Simulation summary

vdW-DF-cx run on In2ZrTe3 (C2/m, #12), (010) facet, 12.8 Å film finished: electron affinity (EA) = 4.44 eV